cubic SiC (3C, F-43m) with 3.7% of the carbon atoms replaced by arsenic (1.8×10²¹ cm⁻³), periodic array of neutral dopants, at the undoped r2SCAN lattice, no spin-orbit coupling; LAK on r2SCAN geometries (remark: not checked against measurements); electron Fermi energy (E_F − E_c) from the unperturbed host band structure at the same carrier concentration 0.694 eV; Fermi-level density of states N(E_F) for the same number of electrons in rigid host bands 4.4e+21 per eV per cm³
titanium-doped R3m InGaZnO4 with a dopant concentration of 1.4×10²¹ cm⁻³ (11.1% of the zinc sites), crystal with Ga and Zn in separate layers, periodic array of neutral dopants, at the undoped r2SCAN lattice, no spin-orbit coupling; HSE06 on r2SCAN geometries (remark: not checked against measurements; the Fermi level is uncertain); Fermi level relative to the conduction band minimum 1.334 eV
InGaZnO4 (R3m) with H on 6.25% of the O sites (3.1×10²¹ cm⁻³), crystal with Ga and Zn in separate layers, periodic array of neutral dopants, site beside 1 Ga and 3 Zn, at the undoped r2SCAN lattice, no spin-orbit coupling; HSE06 on r2SCAN geometries (remark: not checked against measurements); electron Fermi energy (E_F − E_c) from the unperturbed host band structure at the same carrier concentration 2.006 eV; Fermi-level density of states N(E_F) for the same number of electrons in rigid host bands 3.2e+21 per eV per cm³
Si3Ge (P-4m2) with As on 2.08% of the Si sites (7.5×10²⁰ cm⁻³), ordered alloy, periodic array of neutral dopants, site beside 2 Si and 2 Ge, at the undoped r2SCAN lattice, site symmetry mm2, no spin-orbit coupling; HSE06 on r2SCAN geometries (remark: not checked against measurements; another form is close in energy, and other methods may prefer it); electron Fermi energy (E_F − E_c) from the unperturbed host band structure at the same carrier concentration 0.404 eV; Fermi-level density of states N(E_F) for the same number of electrons in rigid host bands 4.1e+21 per eV per cm³
β-Ga2O3:Nb (C2/m) with [Nb] = 1.6×10²¹ cm⁻³ (4.17% of the Ga sites), periodic array of neutral dopants, site beside 6 O, at the undoped r2SCAN lattice, site symmetry m, no spin-orbit coupling; LAK on r2SCAN geometries (remark: not checked against measurements; dopant states pin the Fermi level, so the carrier count is an estimate); Fermi level relative to the conduction band minimum 0.592 eV
crystalline Si3Ge (P-4m2) with 7.5×10²⁰ cm⁻³ of Te impurities at 6.25% Ge-site occupancy, ordered alloy, periodic array of neutral dopants, at the undoped r2SCAN lattice, no spin-orbit coupling; TASK on r2SCAN geometries (remark: not checked against measurements); electron Fermi energy (E_F − E_c) from the unperturbed host band structure at the same carrier concentration 0.611 eV; Fermi-level density of states N(E_F) for the same number of electrons in rigid host bands 6.1e+21 per eV per cm³
GaN:Se (P6₃mc) with [Se] = 6.1×10²⁰ cm⁻³ (1.39% of N sites), periodic array of neutral dopants, at the undoped r2SCAN lattice, no spin-orbit coupling; TASK on r2SCAN geometries (remark: not checked against measurements); electron Fermi energy (E_F − E_c) from the unperturbed host band structure at the same carrier concentration 0.943 eV; Fermi-level density of states N(E_F) for the same number of electrons in rigid host bands 1.3e+21 per eV per cm³
hafnium-doped R3m InGaZnO4 with a dopant concentration of 1.4×10²¹ cm⁻³ (11.1% of the indium sites), crystal with Ga and Zn in separate layers, periodic array of neutral dopants, at the undoped r2SCAN lattice, site symmetry m, no spin-orbit coupling; r2SCAN meta-GGA (remark: not checked against measurements; another form is close in energy, and other methods may prefer it); height of the Fermi level above the conduction band bottom in the undoped crystal with the same free-electron density and a uniform neutralising background 1.344 eV